With RPBE ΔSCF on r2SCAN+rVV10 geometries, we obtain for a surface Ru atom (bonded to 9 Ru, and to O of the adsorbate; 1.2 Å below the adsorbate-free surface's top heavy atom; one of 2 alike) beside reacted O3 (split into O (on Ru) and O2 (on Ru)) on Ru(0001)-(2×2) with 0.25 ML of O in hcp sites (surface coverage 0.99 nm⁻²) (remark: other products may be lower) a Ru 3d5/2 core-electron binding energy (CEBE) from EF on a scale anchored to one measured line of 279.87 eV and a binding energy offset of the ruthenium 3d5/2 photoemission peak from the substrate's own peak of -0.13 eV.
Calculations on a surface Ru atom (bonded to 6 Al and 4 Ru, and to I of the adsorbate; level with the adsorbate-free surface's top heavy atom; one of 4 alike) beside intact adsorbed TiI4 on bare RuAl(110) (coverage 1.00 per nm²) with PBEsol ΔSCF on r2SCAN+rVV10 geometries (remark: its lab check passed, but had no case like this; partly dissociated, with a bond stretched by over 18%; its calibration, in a metal, may not carry over; at best metastable, as a reacted form is lower) yield a Ru 3d5/2 core-electron binding energy (CEBE) from EF on a scale anchored to one measured line of 278.71 eV.